Calculated properties

compound, symmetry, system, method, remark, specific surface energy [J/m2], experimental value
CaP2Zr (11-20) surface, R3m, 3.8 Å thick film, LDA, doubtful: it includes the strain energy of another functional's geometry, 1.1, -
GeLa2Pd2 (100) surface, P4/mbm, 11.3 Å thick film, vdW-DF3-opt1, doubtful: it includes the strain energy of another functional's geometry, 1.2, -
As5BGa2In2 (11-20) surface, R3m, 4.0 Å thick film, HSE06, doubtful: it includes the strain energy of another functional's geometry, 0.3, -
Au4GaHf (100) surface, Cmmm, 4.9 Å thick film, HSE12s, doubtful: it includes the strain energy of another functional's geometry, 1.0, -
CsRh2As2, I4/mmm, "(101) surface, 3.8 Å film", SevenNet-l3i5 (machine-learned potential), -, 0.7, -
ordered W0.5Mo0.5 (010) surface, Cmme, 4.5 Å thick film, MACE-MPA-0 (machine-learned potential), -, 2.8, -
ordered Ba0.5Sr0.5Te (10-10) surface, R-3m, 8.3 Å thick film, r2SCAN, -, 0.7, -
Mg2ZnN2, I4/mmm, "(110) surface, 13.3 Å film", HSE06, -, 0.6, -
Se5Y6Zn (010) surface, C2/m, 6.1 Å thick film, LDA, doubtful: it includes the strain energy of another functional's geometry, 1.1, -
bcc elemental tantalum (001) surface, -, 8.2 Å thick film, r²SCAN+SOC, -, 2.7, "Ta (bcc, Im-3m): mean surface energy = 2.8 J/m²"
Ba8La, I4/mmm, "(100) surface, 19.0 Å film", r2SCAN, -, 0.4, -
Ag2SiTe3, Cmc21, "(010) surface, 11.4 Å film", HSE06, -, 0.2, -
Y4Zn3Sn, R-3m, "(10-10) surface, 7.3 Å film", r²SCAN+rVV10, -, 1.4, -
Ag3Al, P-6m2, "(11-20) surface, 7.2 Å film", EAM (force field), -, 1.1, -
AlAs3BGa (010) surface, Cm, 9.4 Å thick film, r2SCAN, -, 0.7, -
Ag3ZnIn8, Pm-3m, "(111) surface, 7.5 Å film", LDA, doubtful: it includes the strain energy of another functional's geometry, 0.7, -
Sc2Rh4ZnSn, R-3m, "(10-10) surface, 6.4 Å film", r²SCAN+rVV10, -, 2.2, -
Cr2W3 (110) surface, P4/mmm, 8.6 Å thick film, r²SCAN+rVV10, doubtful: it includes the strain energy of another functional's geometry, 3.8, -
At2Cl2Cs2Pb (100) surface, I4/mmm, 8.5 Å thick film, PET-MAD-S 1.6 (machine-learned potential), -, 0.2, -
CdSe2TeZn2 (11-20) surface, P3m1, 8.4 Å thick film, r2SCAN, -, 0.3, -
ordered MgSe0.5Te0.5 (11-20) surface, P3m1, 6.6 Å thick film, SevenNet-0 (machine-learned potential), -, 0.3, -
AgInMgSe3 (010) surface, Cm, 6.4 Å thick film, PET-OMat-S+D3(BJ) (machine-learned potential), -, 0.5, -
Hf2CSb, R-3m, "(11-20) surface, 10.1 Å film", SOGGA, doubtful: it includes the strain energy of another functional's geometry, 2.1, -
AcBr2I (110) surface, Cmcm, 8.9 Å thick film, HSE06, -, 0.3, -
F4MnZn (010) surface, P2_1/c, 4.8 Å thick film, MACE-MPA-0 (machine-learned potential), not the ground state, 0.5, -
Ag2CdSiS2Se2, Fmm2, "(110) surface, 11.3 Å film", optPBE-vdW, doubtful: it includes the strain energy of another functional's geometry, 0.6, -
Sc4HfN4, R-3m, "(10-11) surface, 8.2 Å film", r2SCAN, -, 2.4, -
Pd3Pt (100) surface, I4/mmm, 3.9 Å thick film, PET-OMAD-S (machine-learned potential), -, 1.8, -
half-Heusler RuSbV (110) surface, -, 10.6 Å thick film, PBEsol, -, 1.9, -
Al3Pt4Sc (11-20) surface, R-3m, 6.4 Å thick film, r2SCAN, -, 1.6, -
Au2HfZn (110) surface, Fm-3m, 6.9 Å thick film, r²SCAN+SOC, -, 1.4, -
AuPtTi (110) surface, I4mm, 7.1 Å thick film, r2SCAN, -, 1.5, -